Simulation summary

the reaction MoO2Cl2* + H* → MoO2Cl* + HCl* on Si-terminated tetragonal MoSi2(112) was studied in optB88-vdW//rev-vdW-DF2 (remark: this method puts whole depositions too far uphill; the surface itself rearranges), where its reaction energy at infinite separation of the adsorbed species equals 0.80 eV.
Within RPBE//rev-vdW-DF2, *AlH(CH$_{3}$)$_{2}$I + *ScI$_{2}$ → *AlH(CH$_{3}$)I + *Sc(CH$_{3}$)I$_{2}$ on the mixed Al/Sc-terminated Al$_{3}$Sc(111) surface (remark: this method puts whole depositions too far uphill) is found to have a reaction energy at infinite separation of the adsorbed species of -0.12 eV.
Within r²SCAN+rVV10, the etch step *RhBr2 + *Br → RhBr3(g) (the Rh is an adatom, and takes Br from the terrace) on Rh(111) with 4.0 Br/nm² on the terrace (0.99 nm² cell) (remark: not checked against measurements; r2SCAN+rVV10's magnetism here may be an artefact) is found to have a reaction energy, final state the adsorbed product in its most stable form found of -0.14 eV.
Within optB88-vdW//rev-vdW-DF2, SiCl$_{3}$N(CH$_{3}$)$_{2}$* → SiCl$_{2}$N(CH$_{3}$)$_{2}$* + Cl* on Ru/Si-terminated RuSi(110) with the CsCl structure (remark: not checked against measurements) is found to have a reaction energy at infinite separation of the adsorbed species of -0.81 eV.
Within r²SCAN+rVV10//rev-vdW-DF2, the reaction SiC* → C* + Si* on Al/Ni-terminated NiAl(110) (remark: not checked against measurements) is found to have a reaction energy at infinite separation of the adsorbed species of -0.15 eV.
Within optB88-vdW//rev-vdW-DF2, splitting of chemisorbed CH$_{3}$Br into adsorbed CH$_{3}$ and a bromine adatom on Si-terminated Mo$_{3}$Si(110) (remark: not checked against measurements) is found to have a reaction energy at infinite separation of the adsorbed species of -1.26 eV.
Within r²SCAN+rVV10, the etch step *Zr + *OH + HCl(g) → *Zr-Cl + H2O(g) (HCl turning OH into H2O) on hydroxylated monoclinic ZrO2(-111), with 2.3 terminal OH, 2.3 bridging OH and 2.3 H2O per nm² (1.33 nm² cell) (remark: not checked against measurements) is found to have an energy of the separated products relative to the separated reactants of -0.42 eV, a reaction energy from separated reactants to separated products at the most favorable site found of -0.49 eV, an energy of reaction from infinitely separated reactants to surface-bound products prior to desorption of -1.61 eV and a desorption energy E$_{des}$ of the volatile product of 1.19 eV.
the reaction C2H2* → 2 CH* on Ni-terminated δ-Ni2Si(100) (axes b < a < c) was studied in rev-vdW-DF2 (remark: not checked against measurements), where its reaction energy at infinite separation of the adsorbed species equals 0.68 eV.
Within optB88-vdW//rev-vdW-DF2, the reaction Ru(tmm)(CO)3* + O* → Ru(CH2C(CH)CH2)(CO)3* + OH* on Ru(10-11) (tmm: trimethylenemethane) (remark: this method puts whole depositions too far uphill) is found to have a reaction energy at infinite separation of the adsorbed species of -0.19 eV.
Within RPBE//r²SCAN+rVV10, the etch step *InF2 + HF(g) → *InF2-F + H (on 1 As) (HF splitting its H-F bond; once the site has reacted with 2 HF) on bare (110) facet of In$_{0.5}$Ga$_{0.5}$As (1.46 nm² cell) (remark: not checked against measurements; the alloy is an ordered stand-in) is found to have a ΔE$_{rxn}$ (separated reactants → product) of -0.25 eV.
the reaction Al(C2H5)2* + TiI4* → Al(C2H5)2I* + TiI3* on Al-terminated Al3Ti(110) was studied in rev-vdW-DF2 (remark: this method puts whole depositions too far uphill), where its reaction energy at infinite separation of the adsorbed species equals 0.03 eV.
Within r²SCAN+rVV10//rev-vdW-DF2, CH$_{3}$CH* → CH$_{3}$C* + H* on Si-terminated HfSi(210) (b < c < a) (remark: not checked against measurements) is found to have a reaction energy at infinite separation of the adsorbed species of 0.44 eV.
Within rev-vdW-DF2//r²SCAN+rVV10, the reaction InCl3(g) → InCl2* + Cl* (dissociative adsorption; the two halves go to neighbouring atoms of two dimers in one row) at whichever two nearby dimer atoms give the lowest path (bare Si and bare Si) on clean Si(001)-(2×1) surface (2.36 nm² cell) (remark: not checked against measurements; a state with two lone dangling bonds may have a lower, spin-polarized form; its electronic state is in doubt; other bonds change too; the path was followed in a higher electronic state) is found to have a reaction energy ΔE, separated reactants → product of -3.14 eV.
Within HSE06-D3(BJ)//r²SCAN+rVV10, the reaction O-H* + Hf(NMe2)4 → O-Hf(NMe2)3* + HNMe2 (Hf(NMe2)4 = tetrakis(dimethylamido)hafnium) at a full inhibitor layer of benzenethiol (bound by PhSH + OH* → C6H5S* + H2O; 4.2 per nm²) on a-HfO$_{2}$ (6.7 OH/nm²) (1.19 nm² cell) (remark: not checked against measurements; a surface atom is drawn up, over an unknown barrier; one patch of a glass that a learned potential made) is found to have a ΔE$_{r}$ for forming the adsorbed products from the non-interacting reactants of 1.49 eV.
Within r²SCAN on r²SCAN+rVV10 geometries, the reaction Si-CH3 + HF → Si-F + CH4 of one molecule with one Si-CH3 bond in porous organosilicate glass (SiCOH) with two methyl groups to three Si (modelled as Si27C18O45H54) (lowest found in a search over such bonds) (remark: the same calculation in r2SCAN+rVV10 missed its lab check on reaction energies; the glass is a bond-switching model) is found to have a reaction energy (relative to the gas-phase molecule and pristine glass, by-product in the gas phase, negative if exothermic) of -1.82 eV.
Within r²SCAN+rVV10, the reaction O-InMe2* + O → O-InMe(CH2)* + OH (hydrogen abstraction by a radical; following O-H* + InMe3 → O-InMe2* + CH4; the grafted In is bonded to one O and one OH of the surface) on hydroxylated bixbyite In2O3(111), with 3.4 bridging OH per nm² (1.78 nm² cell) (remark: not checked against measurements) is found to have an overall reaction energy, from separated reactants to separated products of -0.24 eV.
The reaction P-O + HF → P-F + H-O of one molecule with one P-O bond in PSG with a 1:8 P:Si atomic ratio (modeled as Si$_{32}$P$_{4}$O$_{74}$) (at one 1.58 Å bond picked for a low transition state, with the attacked P bonded to 4 O, and the leaving O to 2 P at an angle of 132° to the bond) was studied in rev-vdW-DF2 on r²SCAN+rVV10 geometries (remark: the same calculation in r2SCAN+rVV10 missed its lab check on reaction energies; the glass is a bond-switching model), where its E(product) − E(empty glass) − E(free molecule) equals -0.21 eV.
Within ωB97M-V//r²SCAN+rVV10, the etch step (*NH)2(*O)SiF + H(g) → (*NH)(*O)SiHF + *NH• (H• breaking the Si-N back bond, from the Si side; NH in place of two of the site's O neighbours) on α-cristobalite SiO2(101) with 4.9 single silanols per nm² (1.63 nm² cell) (remark: not checked against measurements; the product is barely a minimum) is found to have a ΔE$_{rxn}$ (separated reactants → product) of 1.28 eV.
Within r²SCAN+rVV10, the reaction [CH3O3S]* + Ru(EtCp)2 → EtCp* + [CH3O3S]Ru(EtCp) (Ru(EtCp)2 = bis(ethylcyclopentadienyl)ruthenium) at a full inhibitor layer of methanesulfonic acid (bound by MeSO3H → CH3SO3* + ½ H2; 5.4 per nm²) on bare Cu(111) (1.48 nm² cell) (remark: not checked against measurements; a surface atom is drawn up, over an unknown barrier; the reference layer relaxed to a lower form) is found to have an energy of the separated products relative to the separated reactants of 3.10 eV.
the reaction SiFCH3* → CH3* + SiF* on Si-terminated C54-TiSi2(111) was studied in r²SCAN+rVV10//rev-vdW-DF2 (remark: not checked against measurements), where its reaction energy at infinite separation of the adsorbed species equals 0.57 eV.
Within r²SCAN+rVV10//rev-vdW-DF2, Al(CH$_{3}$)Cl(a) → Al(CH$_{3}$)(a) + Cl(a) on the Co(0001) facet (remark: this method puts whole depositions too far uphill) is found to have a reaction energy at infinite separation of the adsorbed species of -0.42 eV.
Within rev-vdW-DF2, the reaction SiHF3* → SiF3* + H* on Ni/Si-terminated NiSi(010) (axes b < a < c) (remark: not checked against measurements) is found to have a reaction energy at infinite separation of the adsorbed species of -0.66 eV.
The reaction MoO2Cl2 → MoO2Cl* + Cl* at a full inhibitor layer of CF3COOH (bound by CF3COOH → C2OF3* + O* + ½ H2; 3.9 per nm²) on bare Mo(110) slab (1.54 nm² cell) was studied in r²SCAN+rVV10 (remark: not checked against measurements), where its ΔE$_{r}$ for forming the adsorbed products from the non-interacting reactants equals -0.77 eV.
the surface reaction CH2CNCH_ads → CH2CNC_ads + H_ads on single-crystal Ir(111) was studied in rev-vdW-DF2 (remark: not checked against measurements), where its reaction energy at infinite separation of the adsorbed species equals 0.12 eV.
Within RPBE//rev-vdW-DF2, the dissociation step *CHC → *CH + *C on the Si-terminated (111) facet of CoSi$_{2}$ (remark: not checked against measurements; the surface itself rearranges) is found to have a reaction energy at infinite separation of the adsorbed species of 1.67 eV.
the reaction NbI3* → NbI2* + I* on Si-terminated NbSi2(10-12) was studied in optB88-vdW//rev-vdW-DF2 (remark: this method puts whole depositions too far uphill; the surface itself rearranges), where its reaction energy at infinite separation of the adsorbed species equals -0.19 eV.
The reaction [C6H18NSi2]* + MoO2Cl2 → Cl* + [C6H18NSi2]MoO2Cl* at a full inhibitor layer of hexamethyldisilazane (bound by SiMe3(NHSiMe3) → Si2C6H18N* + ½ H2; 1.7 per nm²) on TiN (100), bare (1.78 nm² cell) was studied in rev-vdW-DF2//r²SCAN+rVV10 (remark: not checked against measurements; its electronic state is in doubt), where its energy of the separated products relative to the separated reactants equals -0.35 eV.
The reaction [C2H3O2]* + Mo(cht)(CO)3 → [C2H3O2]Mo(cht)(CO)2* + CO (Mo(cht)(CO)3 = tricarbonyl(cycloheptatriene)molybdenum) at a full inhibitor layer of acetic acid (bound by AcOH + NH2* → C2H3O2* + NH3; 4.3 per nm²), less one molecule per cell, on amorphous Si3N4 with 4.3 NH2 and 4.3 NH per nm² (1.16 nm² cell) was studied in optB88-vdW//r²SCAN+rVV10 (remark: not checked against measurements; its edge-sharing tetrahedra may be unusually reactive; one patch of a glass that a learned potential made; the separated products may be too high; the slab has a lower form), where its energy of the separated products relative to the separated reactants equals 0.79 eV.
CHC(a) → CH(a) + C(a), CoAl(110), Al/Co termination was studied in rev-vdW-DF2 (remark: not checked against measurements), where its reaction energy at infinite separation of the adsorbed species equals 0.10 eV.
Within r²SCAN on r²SCAN+rVV10 geometries, the reaction Si-C + HF → Si-F + H-C of one molecule with one Si-C bond in non-crystalline SiOCN with 11 atom % H (represented by Si$_{40}$O$_{40}$N$_{18}$C$_{10}$H$_{14}$) (at one 1.84 Å bond picked as typical, with the attacked Si bonded to 1 O and 3 C, and the leaving C to 2 H and 2 Si at angles of 105°, 109° and 114° to the bond) (remark: the same calculation in r2SCAN+rVV10 missed its lab check on reaction energies; the glass is a bond-switching model) is found to have an E(product) − E(empty glass) − E(free molecule) of -0.61 eV.
The reaction H* + H* → H2(g) (recombinative desorption) at the two atoms of one dimer (Ge-H and Ge-H) on Ge monolayer on Si(001)-(2×1), bare except at the reaction site (2.36 nm² cell) was studied in RPBE//r²SCAN+rVV10 (remark: not checked against measurements; other bonds change too; the surface rearranged as it relaxed), where its energy of reaction to the separated products equals 0.76 eV, its ΔE$_{r}$ to the adsorbed product state, prior to desorption equals 0.79 eV and its energy of desorption of the gaseous product equals -0.03 eV.
Within RPBE//rev-vdW-DF2, the reaction HMe-amd* → Me-amd* + H* on Al-terminated θ-CuAl2(001) (HMe-amd: N,N'-dimethylacetamidine, Me-amd: N,N'-dimethylacetamidinate) (remark: not checked against measurements) is found to have a reaction energy at infinite separation of the adsorbed species of -0.50 eV.